HSE06 gives C$_\text{O}$-Nb$_\text{Hf}$ in baddeleyite-type HfO$_2$ (charge -2, spin 1/2, on the O site with 4 Hf at a mean 2.20 Å, about C1 symmetry, nucleus: Nb with 1 C at 1.99 Å and 6 O at 2.10 to 2.36 Å, part of the defect and with the most spin) (remark: transition-metal guests' couplings missed their lab check; much of the isotropic part may be the PAW potential's error; the PAW potential put a test molecule's isotropic part far off; the orbital term is left out, and may be large) a smallest-magnitude principal value of the ⁹³Nb hyperfine tensor of -206 MHz, an intermediate-magnitude ⁹³Nb A-tensor eigenvalue of -224 MHz, a largest-magnitude ⁹³Nb A-tensor eigenvalue of -499 MHz and a core spin-polarization correction to the Fermi-contact hyperfine parameter a$_{iso}$ of ⁹³Nb of -46.4 MHz.